Calculated properties

LiMgCo3Sn3 [P-3m1] / r2SCAN meta-GGA / density: 6.68 g/cc / cohesion energy: 3.41 eV per atom / electronic density of states at the Fermi level N(E_F): 0.414 per eV per atom
Ni2NbO5 [I4mm] / r²SCAN+U / density: 4.27 g/cc / signed distance to the hull of all other phases (positive above): 249 meV atom⁻¹ / electronic density of states at the Fermi level N(E_F): 0.21 per eV per atom
LiHg2InS4 [I-42m] / r²SCAN+rVV10 / density: 5.64 g/cc / signed distance to the hull of all other phases (positive above): 25 meV atom⁻¹ / cohesion energy: 2.92 eV per atom
Ba2CaY2C3 [P63/mmc] / r2SCAN meta-GGA / density: 4.00 g/cc / signed distance to the hull of all other phases (positive above): 244 meV atom⁻¹ / cohesion energy: 4.71 eV per atom / electronic density of states at the Fermi level N(E_F): 0.33 per eV per atom